Within r2SCAN meta-GGA, GaN (P63mc) (wurtzite structure, in uniaxial strain normal to (0001), lateral lattice held) is found to have a true stress in tension at 15% strain of 32.2 GPa. A Si dangling bond (backed by two Si and one Ge, a model of the Pb1 centre) near the interface of SiO₂ on strained Si₀.₅Ge₀.₅(001), lattice-matched in-plane to Si (1.0 Å into the Si0.5Ge0.5 from interface 1, total charge +1, reaction: Si-H + H on an anion → bare Si + H2) was studied in HISS (remark: one path at one site in one model; the reactants have a lower arrangement; the products have a lower arrangement; the same calculation in HSE06 missed its lab check), where its energy change of the reaction (products minus reactants) equals 0.16 eV. Within r2SCAN + SOC + Boltzmann transport with a constant relaxation time, CuZr₂Si₄ (No. 63) (at the r2SCAN equilibrium geometry, lattice constants ordered c < a < b) (remark: the same calculation in r2SCAN missed its lab check on Hall coefficients for a constant mean free path; a component's sign depends on the scattering that is assumed; so anisotropic that a polycrystal's value can lie far from the mean) is found to have an ordinary Hall coefficient for B ∥ a and ωcτ ≪ 1 at 295 K (RH < 0 for electrons) of 8.02 ×10⁻¹⁰ m³/C, an ordinary low-field Hall coefficient RH for B ∥ b at 295 K (negative for electrons) of -0.623 ×10⁻¹⁰ m³/C, a low-field ordinary Hall coefficient RH at 295 K for B ∥ c of 11.7 ×10⁻¹⁰ m³/C and an ordinary Hall effect (OHE) coefficient averaged over orientations at 295 K (weak field, negative for electrons) of 6.38 ×10⁻¹⁰ m³/C. Within transition-state theory on r2SCAN+rVV10, HfCl4 adsorbed on methylated amorphous SiO₂ with 2.8 Si-CH₃/nm² and 1.4 OH/nm² (model of SiOCH) (1.45 nm² periodic slab model) (remark: not checked against measurements; one patch of a glass that a learned potential made; the slab may have a lower form) is found to have an Arrhenius activation energy of molecular desorption at 250 °C of 0.88 eV, a log10 of the desorption prefactor of the molecularly adsorbed species in s⁻¹ at 250 °C of 16.8, a log10 of the rate coefficient for molecular desorption in s⁻¹ at 150 °C of 6.3, a log10 of the rate coefficient for molecular desorption in s⁻¹ at 250 °C of 8.3, a log10 of the rate coefficient for molecular desorption in s⁻¹ at 350 °C of 9.6 and a log10 of the rate coefficient for molecular desorption in s⁻¹ at 450 °C of 10.6. An In atom (bonded to 6 O at 2.10 to 2.40 Å) in amorphous InGaZnO_x (In/Ga/Zn molar ratio 2/1/1) (quenched structure 4, no defects) was studied in r2SCAN meta-GGA (remark: such values missed their lab check, which had only other elements; a learned potential made the glass), where its indium-115 quadrupolar coupling C_Q equals -84 MHz and its quadrupolar asymmetry equals 0.45. Within HSE06 on r2SCAN geometries, an O atom (bonded to 2 Ga and 1 Zn at 1.84 to 1.97 Å) in non-crystalline InGaZnO₄ formed by cooling at 3 kelvin per picosecond (quenched structure 5, no defects) (remark: such values missed their lab check; a learned potential made the glass) is found to have an oxygen-17 quadrupolar coupling C_Q of -5.13 MHz. Within r2SCAN meta-GGA, monoclinic (P21/c) Hf₀.₅Zr₀.₅O₂ with Al on 12.5% and Si on 6.25% of cation sites and compensating vacancies on 3.12% of O sites (stress-free, Hf₁₃Zr₁₃Al₄Si₂O₆₂ SQS supercell, one configuration) is found to have an average clamped static dielectric constant of 17.5, a lowest principal low-frequency permittivity at constant strain, electronic plus ionic of 15.5, an intermediate principal component of the static permittivity tensor (clamped) of 18.3 and a largest principal static relative permittivity ε^S of 18.8. Fe on Zr's site in monoclinic ZrO2 (P21/c) (charge +1, spin 5/2, about C1 symmetry, nucleus: O with 1 Fe at 2.07 Å and 3 Zr at 2.11 to 2.24 Å, 2.07 Å from the atom with the most spin) was studied in HSE06 hybrid DFT, where its oxygen-17 hyperfine interaction tensor eigenvalue closest to zero equals -9.94 MHz, its ¹⁷O principal hyperfine coupling constant (middle by magnitude) equals -10.1 MHz, its ¹⁷O HFC principal value Aii (greatest in magnitude) equals -20.2 MHz and its core contribution to the ¹⁷O Fermi contact term equals 3.00 MHz. gaseous Ti(CF3)Cl3 (name: trichloro(trifluoromethyl)titanium) was studied in ωB97X-D3(BJ), where its Hirshfeld atomic charge of Ti equals 0.43 e, its net Hirshfeld charge on the CF3 ligand equals -0.14 e and its Hirshfeld charge on each Cl atom equals -0.10 e. Within CCSD(T)//ωB97X-D3(BJ), the gas-phase dissociative electron attachment e⁻ + SiMeI3 → SiI3⁻ + CH3 (remark: not checked against measurements) is found to have a 0 K thermochemical threshold energy of 0.36 eV. Within r2SCAN+rVV10, a single W adatom on the Cu(100) surface whose outermost layer is one-quarter Al (remark: not checked against measurements; the adatom is metastable, as it's lower once it enters or rearranges the surface; functionals disagree on its spin; the added element's arrangement is assumed) is found to have an activation energy for adatom hopping along the easiest direction of 0.735 eV. gaseous C2F5CH=CH2 (name: 3,3,4,4,4-pentafluoro-1-butene) was studied in ωB97M-V without VV10//ωB97X-D3(BJ), where its dipole moment equals 2.51 D and its static electronic polarizability (αxx + αyy + αzz)/3 equals 8.09 Å³. F at the P position (F_P) in In₄AsP₃ (No. 215) (atomically ordered alloy) was studied in r2SCAN+rVV10 with HSE06 band edges, where its no-phonon line energy for hole trapping by the defect in charge state +1 equals 0.69 eV, its reorganization energy for hole capture by the q = +1 defect equals 0.84 eV, its average phonon energy for hole capture in charge state +1 equals 13 meV, its lower limit on the Huang–Rhys factor for hole capture by a center of charge +1 equals 63.1 and its classical energy barrier for hole capture by multiphonon emission at charge +1 equals 0.01 eV. Within r2SCAN+rVV10, the 180° domain wall on the (112̄0) plane in wurtzite InN (armchair boundary between domains of opposite polarity) (remark: one structure has almost no gap) is found to have a mean bond distance around In atoms in the domain interior of 2.158 angstrom, a lav(In), domain wall of 2.154 angstrom and an average In bond length at the saddle point of domain-wall motion of 2.148 angstrom. the F_O defect in a-In-Ga-O (In/Ga = 3/1) (at the oxygen site with four indium nearest neighbours at 2.15, 2.16, 2.17 and 2.21 Å prior to defect formation) was studied in r2SCAN meta-GGA (remark: a learned potential made the glass; not checked against measurements; one site in one model), where its energy of the oxygen vacancy filling reaction with half a molecule of F₂ (defect charge 0 unfilled and +1 filled, Fermi level at the conduction band minimum, negative if favoured) equals -5.03 eV and its energy of the oxygen vacancy filling reaction with half a molecule of F₂ (defect charge +2 unfilled and +1 filled, Fermi level at the conduction band minimum, negative if favoured) equals -4.69 eV. CH₃CH₂NHCH₃/Ru(0001) was studied in r2SCAN+rVV10//rev-vdW-DF2 (remark: the same calculation in rev-vdW-DF2 missed its lab check on binding energies), where its harmonic ΔG_ads at 200 °C, 10 Pa equals -0.31 eV, its harmonic ΔG_ads at 300 °C, 10 Pa equals -0.05 eV and its harmonic ΔG_ads at 400 °C, 10 Pa equals 0.21 eV. the surface reaction cyclo[C(CH₂CH₃)CH₂CH₂CH₂CH](ads) → cyclo[C(CH₂CH₃)CH₂CH₂CHCH](ads) + H(ads) on CoAl(110) with mixed Al/Co termination was studied in r2SCAN+rVV10//rev-vdW-DF2 (remark: not checked against measurements; the slab's lower magnetic state isn't used), where its reaction energy relative to isolated adsorbed species, without coadsorbate interactions equals -0.51 eV. The reaction Cl* + H* → HCl(g) (recombinative desorption) at two bonded surface atoms (Ge-Cl and Ge-H) on Ge(110) surface with its remaining dangling bonds terminated by H (1.36 nm² simulation cell) was studied in transition-state theory on r2SCAN+rVV10 (remark: this method missed its lab check on barriers; the products lie above the transition state), where its common logarithm of the reaction rate constant over the barrier (s⁻¹) at T = 300 °C equals -3.8, its common logarithm of the reaction rate constant over the barrier (s⁻¹) at T = 400 °C equals -1.2 and its common logarithm of the reaction rate constant over the barrier (s⁻¹) at T = 500 °C equals 0.7. Mn at the Hf position (Mn_Hf) in monoclinic HfO₂ (No. 14) (charge -1, spin 2, about C1 symmetry, nucleus: Hf with 7 O at 2.04 to 2.25 Å, 3.1 Å from the atom with the most spin) was studied in HSE06 hybrid DFT (remark: hardly checked against measurements for such a metal; the isotropic part lacks core polarization), where its smallest-magnitude principal value of the ¹⁷⁷Hf hyperfine tensor equals 4.31 MHz, its intermediate-magnitude principal value of the ¹⁷⁷Hf hyperfine tensor equals 4.72 MHz and its largest-magnitude principal value of the ¹⁷⁷Hf hyperfine tensor equals 5.39 MHz. tetragonal (P42/nmc) HfO2 with Al on 12.5% of the cation sites and compensating vacancies on 3.12% of the O sites (clamped to the polar phase's (111) plane at -2% biaxial strain, in its own lowest orientation, one quasi-random Hf28Al4O62 cell) was studied in GGA-PBEsol (remark: the same calculation in r2SCAN+rVV10 missed its lab check; the tetragonal cell is distorted, and is tetragonal only on average), where its average clamped static dielectric constant equals 24.6, its static relative permittivity perpendicular to the film plane, strain held fixed, 4-fold axis inclined about 55° to the normal equals 25.9, its lowest principal low-frequency permittivity at constant strain, electronic plus ionic equals 18.8, its intermediate principal component of the static permittivity tensor (clamped) equals 26.3 and its largest principal static relative permittivity ε^S equals 28.8. the gas-phase ion-pair formation e⁻ + iPrCp → C8H10⁺ (SMILES CC(C)C1=CC=C[C]1) (rearranged) + H⁻ + e⁻ (parent molecule: isopropylcyclopentadienyl radical) was studied in r2SCAN-D4//ωB97X-D3(BJ) (remark: not checked against measurements), where its 0 K thermochemical threshold energy equals 11.15 eV. The reaction GeCl2(g) → GeCl2* (addition to dangling bonds; the Ge atom bridges the two sites) at the two atoms of one dimer (bare Si and bare Si) on Si(001)-(2×1):H surface, apart from the reacting sites (2.36 nm² simulation cell) was studied in HSE06-D3(BJ)//r2SCAN+rVV10 with a ωB97M-V cluster correction (remark: not checked against measurements; one of the step's bonds has already formed), where its reactant adsorption energy (negative if bound) equals -2.38 eV. An ordered monolayer of the phosphonic acid C11H25O4P (R-PO(OH)2 → RPO3H* + ½ H2, R = 11-hydroxyundecyl) on pristine Mo(110) (grafting density 4.77 molecules/nm², 1 per simulation cell) was studied in rev-vdW-DF2 (remark: not checked against measurements), where its grafting energy per molecule from the vapour onto the ungrafted surface (favourable when negative) equals -3.78 eV, its SAM formation energy per area vs the unfunctionalized surface and gas-phase precursor (favorable when negative) equals -18.0 eV/nm² and its work function of the bare surface equals 4.83 eV. the reactant complex of the gas-phase reaction Al(CH3CH(CH3)O)(CH3)2 + SiF(OH)(OSiH3)2 → Al(OSiF(OSiH3)2)(CH3)2 + CH3CH(CH3)OH (singlet; second reactant: a molecular model of a silanol beside a fluoride; surface modeled: silica) was studied in PW6B95-D3(BJ)//ωB97X-D3(BJ) (remark: not checked against measurements), where its H_rel (298 K, separated reactants as zero) equals -92.7 kJ/mol. The reaction [C6H5N]H* + Ru(EtCp)2 → [C6H5N]Ru(EtCp)* + EtCpH (Ru(EtCp)2 = bis(ethylcyclopentadienyl)ruthenium) at a full inhibitor layer of aniline (bound by aniline + OH* → C6H6N* + H2O; 4.5 per nm²), less one molecule per cell, on amorphous Al₂O₃ with 7.2 OH/nm² (1.11 nm² periodic slab model) was studied in r2SCAN+rVV10 (remark: one patch of a glass that a learned potential made; the slab has a lower form), where its reacting H-C distance at the transition state equals 1.34 angstrom, its reacting Ru-N distance at the transition state equals 2.25 angstrom, its reacting N-H distance at the transition state equals 1.37 angstrom, its shortest reacting Ru–C distance at the TS (of 5) equals 2.19 angstrom and its longest of the 5 reacting Ru–C distances at the transition state equals 2.95 angstrom. Within DFT-LDA, vacancy-compensated Mg-doped Pca2₁ ZrO₂, Mg on 3.12% of cation sites and vacancies on 1.56% of O sites ((111) film, biaxial strain ε = +1%, one quasi-random cation arrangement in a Zr₃₁MgO₆₃ cell) (remark: not checked against measurements) is found to have an average clamped static dielectric constant of 25.7, a static dielectric constant perpendicular to the film plane at constant strain of 25.7, a mean high-frequency relative permittivity of 5.41, a long-axis (a) static dielectric constant, strain-clamped of 21.6, a static dielectric tensor component ε22 at constant strain of 27.6 and a static dielectric constant along the polar c axis at fixed strain of 27.9. Ruddlesden-Popper Sr3Ti2O7 ((001) film at +3% biaxial strain, space group Cmc21, the ideal Ruddlesden-Popper cell's axes a ≤ b) was studied in GGA-PBEsol (remark: not checked against measurements), where its lattice parameter along the a axis equals 4.003 angstrom, its b-axis length equals 4.003 angstrom, its length of lattice vector c equals 19.781 angstrom, its unit-cell volume per formula unit (V/Z) equals 158.48 Å³ and its average M–X–M angle between connected octahedra equals 171.1 deg. A Si monovacancy (V_Si) in zincblende SiGe (an ordered alloy, charge -2, spin 1, about C3v symmetry, nucleus: Ge with 3 Si at 2.41 to 2.44 Å, with the most spin, mean of 3 alike) was studied in PBEsol on HSE06 geometries (remark: the ground state is unsure), where its Voronoi spin population of the atom equals 0.216 electrons. Within a collision-limit estimate on r2SCAN-D4//PBE0-D3(BJ), the gas-phase reaction SBr2 → SBr + Br (remark: not checked against measurements) is found to have an upper limit of log10 k∞ (k∞ in s⁻¹) at 200 °C of -6.7, an upper limit of log10 k∞ (k∞ in s⁻¹) at 300 °C of -2.8 and an upper limit of log10 k∞ (k∞ in s⁻¹) at 400 °C of 0.0. Within r2SCAN+rVV10//PBE0-D3(BJ), the gas-phase reaction C6H6 → cyclo[CCCHCHCHCH] + H2 (remark: not checked against measurements) is found to have a molar reaction enthalpy at 298 K of 392.6 kJ/mol. A Cl interstitial defect (Clᵢ) in cristobalite-like GeSe₂ (No. 122) was studied in DD-RSH-CAM (remark: a lower state may be missing; this method missed its lab check), where its charge-state transition level (-1/+1) referenced to the VBM equals 1.65 eV and its charge-state transition level (-1/+1) under the CBM equals 1.22 eV. perovskite-type SrHfO₃ (film orientation: (001), biaxial strain: -3%, SG: I4/mcm, axes: pseudocubic, a ≤ b) was studied in r2SCAN+rVV10 (remark: not checked against measurements), where its lattice parameter along the a axis equals 3.953 angstrom, its b-axis length equals 3.953 angstrom, its length of lattice vector c equals 4.192 angstrom, its unit-cell volume per formula unit (V/Z) equals 65.50 Å³ and its average M–X–M angle between connected octahedra equals 160.9 deg.